First-principles data

With r²SCAN, we obtain for Ta5NbSi2 (P-4m2) a V/N of 17 Å³ per atom.
Calculations on TiAu$_{2}$ (I4/mmm) (+1.6% [100] uniaxial strain) with MACE-MPA-0 (machine-learned potential) yield a lowest zone-center optical phonon frequency (negative if imaginary) of 110.4 cm⁻¹.
With PBEsol, we obtain for Be$_{2}$CdSe$_{2}$Te (Cmc2$_{1}$) a B$_{0}$ of 63 GPa.
With HSE06, we obtain for GeSi$_{6}$C (R3m) (+0.8% [1$\bar{1}$00] uniaxial strain) a V/N of 18 Å³ per atom.